crystal & system & functional & remark & result \\
\hline
bare (0001) face of ruthenium & reaction SiH2(NEt2)2 → C8H21N2Si* + H* (by C-H scission; SiH2(NEt2)2 = bis(diethylamino)silane) at a full inhibitor layer of butanethiol (bound by BuSH → C4H9S* + ½ H2; 5.7 per nm²), cell footprint 1.57 nm² & optB88-vdW//r2SCAN+rVV10 & not checked against measurements; a higher saddle may lie on the way; an unconfirmed saddle; the inhibitors move aside, over an unknown barrier & TS energy relative to separated reactants 2.40 eV; surface reaction barrier starting from the adsorbed state 3.22 eV; shift of the transition-state energy by the inhibitor, inhibited less uninhibited surface, each at its best site 5.21 eV \\
W(110) surface covered by half a monolayer of oxygen on triply coordinated sites in a (2×1) pattern & reaction Hf(NMe2)4 → C8H23HfN4* + H* (by C-H scission, on the surface's metal atoms; Hf(NMe2)4 = tetrakis(dimethylamido)hafnium) at a full inhibitor layer of aniline (bound by aniline → C6H6N* + ½ H2; 3.5 per nm²), lateral cell area 1.70 nm², under 10 Pa of gas & transition-state theory on rev-vdW-DF2//r2SCAN+rVV10 & not checked against measurements; with estimated vibrations & activation energy for reaction out of the adsorbed state from the Arrhenius equation at 250 °C 1.79 eV; base-10 logarithm of the unimolecular rate constant from the adsorbed state in s⁻¹ at 250 °C -9.2; log10 of the probability of reaction per gas-surface collision at 250 °C -24.2 \\